Task: estimate the MACE-MPA-0 (machine-learned potential) result for hexagonal AlScY₂O₆ in P-6m2.
Answer: Voigt–Reuss–Hill shear modulus 65.62 GPa, Hill-averaged Young's modulus 171.8 GPa, second-order elastic constant C11 213.2 GPa, second-order elastic constant C12 112.7 GPa, second-order elastic constant C13 117.4 GPa and second-order elastic constant C33 227.1 GPa

Q: What does MACE-MPA-0 (machine-learned potential) give for monoclinic ordered Ge₁.₅Sn₁.₅N₄ in Pm?
A: The Voigt–Reuss–Hill shear modulus is 43.78 GPa, the Hill-averaged Young's modulus is 119.4 GPa, the highest phonon frequency at q = 0 for the cell used in the calculation is 768.2 cm-1, the Poisson's ratio from the Hill-averaged bulk and shear moduli is 0.364, the Vickers hardness HV from an empirical formula is 6.610 GPa and the longitudinal sound speed in the polycrystalline material is 6.103 km/s.

Q: What does PET-MAD-S 1.6+D3(BJ) (machine-learned potential) give for monoclinic ZrHf₃SSe₇ in Cm?
A: The Voigt–Reuss–Hill shear modulus is 21.70 GPa and the Hill-averaged Young's modulus is 53.21 GPa.

Task: estimate the PW91 result for cubic Na₄HF₃ in Pm-3m.
Answer: Voigt–Reuss–Hill shear modulus 27.38 GPa, Hill-averaged Young's modulus 67.10 GPa, enthalpy of mixing ΔH_mix from the Fm-3m end members NaF and NaH 2.667 meV atom⁻¹, Poisson's ratio from the Hill-averaged bulk and shear moduli 0.225, longitudinal sound speed in the polycrystalline material 5.679 km/s and isotropic aggregate VS 3.382 km/s

Q: What does PET-OMat-S+D3(BJ) (machine-learned potential) give for AlGa3Sb2Bi2 in C2?
A: The Voigt–Reuss–Hill shear modulus is 25.21 GPa, the Hill-averaged Young's modulus is 63.90 GPa, the highest phonon frequency at q = 0 for the cell used in the calculation is 308.2 cm-1 and the enthalpy of mixing ΔH_mix from the I-42d end members Ga₂SbBi and Al₂SbBi is 2.737 meV atom⁻¹.

Task: estimate the MACE-MPA-0+D3(BJ) (machine-learned potential) result for monoclinic HfGeSi₄N₈ in Pm (remark: doubtful: the cell is unstable against strain in DFT).
Answer: Voigt–Reuss–Hill shear modulus 61.09 GPa and Hill-averaged Young's modulus 166.3 GPa

Task: estimate the rigid-ion Morse (force field) result for orthorhombic ordered Sn₀.₅Si₀.₅O₂ in Cmmm.
Answer: Voigt–Reuss–Hill shear modulus 118.3 GPa and Hill-averaged Young's modulus 308.2 GPa

Task: estimate the SevenNet-l3i5 (machine-learned potential) result for monoclinic ZnCd₅Se₃Te₃ in Cm.
Answer: Voigt–Reuss–Hill shear modulus 12.92 GPa, Hill-averaged Young's modulus 34.92 GPa, Poisson's ratio from the Hill-averaged bulk and shear moduli 0.351, longitudinal sound speed in the polycrystalline material 3.227 km/s, isotropic aggregate VS 1.547 km/s and Debye temperature from elastic wave velocities 163.2 K